Simulation summary

Crystal  System  Theory  Remark  Result
clean TiN(100)  reaction [C2H6N]* + Ru(acac)2(CO)2 → [C2H6N]Ru(acac)2(CO)* + CO (Ru(acac)2(CO)2 = bis(acetylacetonato)dicarbonylruthenium) at a full inhibitor layer of bis(dimethylamino)dimethylsilane (bound by SiMe2(NMe2)2 → SiC4H12N* + C2H6N*; 1.1 per nm²), simulation cell cross-section 1.78 nm²  rev-vdW-DF2//r2SCAN+rVV10  not checked against measurements  overall reaction energy, separated reactants to separated products 1.67 eV
clean (100) facet of Cu  reaction C5H14NSi* → CH2* + C4H12NSi* at a full inhibitor layer of (dimethylamino)trimethylsilane (bound by SiMe3(NMe2) → SiC5H14N* + ½ H2; 2.0 per nm²), simulation cell cross-section 1.01 nm²  rev-vdW-DF2//r2SCAN+rVV10  r2SCAN+rVV10 missed its lab check on layers' densities and losses; the products may lie far above their lowest places  reaction energy to the adsorbed products 1.00 eV
clean (10-10) facet of Ru  reaction Hf(NMe2)4 → Hf(NMe2)3* + NMe2* (Hf(NMe2)4 = tetrakis(dimethylamido)hafnium), simulation cell cross-section 0.92 nm²  RPBE//r2SCAN+rVV10  not checked against measurements; its electronic state is in doubt; r2SCAN+rVV10's magnetism here may be an artefact  reaction energy before product desorption, relative to the separated reactants, with the surface annealed -0.41 eV
OH-terminated a-MoO3 (4.1 OH/nm²) as a model for molybdenum native oxide  reaction [C4H9O3P]H* + Hf(NMe2)4 → [C4H9O3P]Hf(NMe2)3* + HNMe2 (Hf(NMe2)4 = tetrakis(dimethylamido)hafnium) at a full inhibitor layer of butylphosphonic acid (bound by BuPO3H2 + OH* → PC4H10O3* + H2O; 3.4 per nm²), less one molecule per cell,, simulation cell cross-section 1.46 nm²  optB88-vdW//r2SCAN+rVV10  not checked against measurements; its electronic state is in doubt; may be too low, as electrons probably enter the slab's coarsely sampled conduction band; one patch of a glass that a learned potential made; the reference layer relaxed to a lower form  overall reaction energy, separated reactants to separated products -2.17 eV
clean (111) facet of Rh  reaction MoOCl4 → MoCl4* + O*, simulation cell cross-section 0.99 nm²  rev-vdW-DF2//r2SCAN+rVV10  not checked against measurements; its electronic state is in doubt; r2SCAN+rVV10's magnetism here may be an artefact  reaction energy before product desorption, relative to the separated reactants, with the surface annealed -2.86 eV
OH-terminated amorphous HfO2 (6.7 OH nm⁻²)  reaction O-H* + MoO2Cl2 → O-MoO2Cl* + HCl at a full inhibitor layer of bis(dimethylamino)dimethylsilane (bound by SiMe2(NMe2)2 + H* → SiC4H12N* + C2H7N; 1.7 per nm²), less one molecule per cell,, simulation cell cross-section 1.19 nm²  rev-vdW-DF2//r2SCAN+rVV10  not checked against measurements; one patch of a glass that a learned potential made  reaction energy with the products still adsorbed, referenced to the separated reactants -0.97 eV; overall reaction energy, separated reactants to separated products -0.47 eV
OH-terminated amorphous SiO2 (4.1 OH nm⁻²)  reaction C10H23OSi* + H* → C10H24OSi at a full inhibitor layer of (dimethylamino)dimethyl(octyl)silane (bound by SiMe2(nOct)(NMe2) + H* → SiC10H23* + C2H7N; 2.8 per nm²), simulation cell cross-section 1.45 nm²  optB88-vdW//r2SCAN+rVV10  r2SCAN+rVV10 missed its lab check on layers' densities and losses; one patch of a glass that a learned potential made; the slab has a lower form  reaction energy to the adsorbed products 1.68 eV; reaction energy to the separated products 3.30 eV; product desorption energy 1.62 eV
clean (110) facet of W  reaction Hf(NMe2)4 → C8H23HfN4* + H* (by C-H scission; Hf(NMe2)4 = tetrakis(dimethylamido)hafnium) at a full inhibitor layer of (3-aminopropyl)triethoxysilane (bound by APTES → SiC7H18NO2* + C2H5O*; 1.3 per nm²), simulation cell cross-section 1.48 nm²  optB88-vdW//r2SCAN+rVV10  not checked against measurements; a product has no bond to the surface, and might desorb; the reference layer relaxed to a lower form  reaction energy with the products still adsorbed, referenced to the separated reactants 0.09 eV
clean (110) facet of Mo  reaction C9H13O3Si* + H2 → SiPh(OMe)3 + H* at a full inhibitor layer of trimethoxy(phenyl)silane (bound by SiPh(OMe)3 → SiC9H13O3* + ½ H2; 1.3 per nm²), simulation cell cross-section 1.54 nm²  optB88-vdW//r2SCAN+rVV10  r2SCAN+rVV10 missed its lab check on layers' densities and losses  reaction energy with the products still adsorbed, referenced to the separated reactants -0.92 eV; overall reaction energy, separated reactants to separated products 2.68 eV; product desorption energy 3.60 eV
model native oxide of W: a-WO3, 4.1 OH nm⁻²  reaction O-H* + Hf(NMe2)4 → O-Hf(NMe2)3* + HNMe2 (Hf(NMe2)4 = tetrakis(dimethylamido)hafnium) at a full inhibitor layer of 3-hexyne (bound by hexyne + H* → C6H11*; 2.7 per nm²), less one molecule per cell,, simulation cell cross-section 1.46 nm²  HSE06-D3(BJ)//r2SCAN+rVV10  not checked against measurements; one patch of a glass that a learned potential made; other bonds change too  reaction energy with the products still adsorbed, referenced to the separated reactants -0.95 eV; overall reaction energy, separated reactants to separated products -0.23 eV
OH-terminated wz-CoO(0001), 5.7 bridge-bonded OH per nm², a model for cobalt's native oxide  reaction O-[C3H9Si]* + Ru(EtCp)2 → O-Ru(EtCp)* + [C3H9Si]EtCp (Ru(EtCp)2 = bis(ethylcyclopentadienyl)ruthenium) at a full inhibitor layer of (dimethylamino)trimethylsilane (bound by SiMe3(NMe2) + H* → SiC3H9* + C2H7N; 2.8 per nm²), less one molecule per cell,, simulation cell cross-section 1.40 nm²  r2SCAN+rVV10  not checked against measurements  reaction energy with the products still adsorbed, referenced to the separated reactants 2.41 eV; overall reaction energy, separated reactants to separated products 3.06 eV
Si(100)-(2×1), with one H on each dimer atom, carrying the product of Si-H* + Ru(tmm)(CO)3 → Si-Ru(CO)3(tmm·H)*  reaction Ru(CO)3(tmm·H)* + H2 → Ru(CO)2(tmm·H)(H2)* + CO, 1.18 nm² cell  rev-vdW-DF2//r2SCAN+rVV10  not checked against measurements; the precursor's own reaction is doubtful  overall reaction energy, separated reactants to separated products 1.13 eV
Si0.5Ge0.5(100) with Si-OH and Ge-H on every dimer, zigzagging between the two sides of the row  reaction O-H* + HfCl4 → O-HfCl3* + HCl, simulation cell cross-section 1.22 nm²  optB88-vdW//r2SCAN+rVV10  not checked against measurements; one random arrangement of the alloy  reaction energy with the products still adsorbed, referenced to the separated reactants -0.95 eV; overall reaction energy, separated reactants to separated products -0.47 eV; product desorption energy 0.47 eV
clean (0001) facet of Co  reaction [C5H7O2]* + CoCp(CO)2 → [C5H7O2]Co(C5H5)(CO)* + CO (CoCp(CO)2 = dicarbonyl(cyclopentadienyl)cobalt) at a full inhibitor layer of acetylacetone (enol) (bound by Hacac → C5H7O2* + ½ H2; 2.7 per nm²), less one molecule per cell,, simulation cell cross-section 1.47 nm²  r2SCAN+rVV10  not checked against measurements  reaction energy with the products still adsorbed, referenced to the separated reactants -1.53 eV; overall reaction energy, separated reactants to separated products 0.10 eV
amorphous Si2N2O with 1.7 NH2, 3.4 OH and 3.4 NH per nm²  reaction O-H* + Hf(OtBu)4 → O-Hf(OtBu)3* + tBuOH (Hf(OtBu)4 = tetrakis(tert-butoxo)hafnium), 1.18 nm² cell  r2SCAN+rVV10  not checked against measurements; its edge-sharing tetrahedra may be unusually reactive; one patch of a glass that a learned potential made; the slab has a lower form  reaction energy with the products still adsorbed, referenced to the separated reactants -1.26 eV; overall reaction energy, separated reactants to separated products -0.97 eV; overall energy change from isolated reactants to isolated products (with annealing of the surface) -1.10 eV; product desorption energy 0.29 eV
amorphous RuO2 film on Ru(0001) bearing 3.8 OH/nm² (model of the native oxide on Ru)  reaction Ru(chd)(CO)3 → Ru(chd)(CO)2* + CO (Ru(chd)(CO)3 = tricarbonyl(1,3-cyclohexadiene)ruthenium), simulation cell cross-section 1.57 nm²  RPBE//r2SCAN+rVV10  not checked against measurements; its electronic state is in doubt; one patch of a glass that a learned potential made  overall energy change from isolated reactants to isolated products (with annealing of the surface) 1.37 eV
bare Pt(111)  reaction Hf(NMe2)4 → C8H23HfN4* + H* (by C-H scission; Hf(NMe2)4 = tetrakis(dimethylamido)hafnium) at a full inhibitor layer of acetic acid (bound by AcOH → C2H3O2* + ½ H2; 7.2 per nm²), 1.67 nm² cell  rev-vdW-DF2//r2SCAN+rVV10  not checked against measurements; a product has no bond to the surface, and might desorb; includes a rearrangement of the surface; the inhibitors move aside, over an unknown barrier  reaction energy with the products still adsorbed, referenced to the separated reactants -1.02 eV
β-Si3N4(0001) with surface group densities of 6.0 nm⁻² (OH) and 6.0 nm⁻² (NH)  reaction N-H* + Ru(C6H6)(chd) → N-Ru(C6H6)(chd·H)* (Ru(C6H6)(chd) = (benzene)(1,3-cyclohexadiene)ruthenium), simulation cell cross-section 1.50 nm²  ωB97M-V//r2SCAN+rVV10  not checked against measurements; other bonds change too; the path runs on past a lower product; the slab has a lower form  reaction energy with the products still adsorbed, referenced to the separated reactants 1.97 eV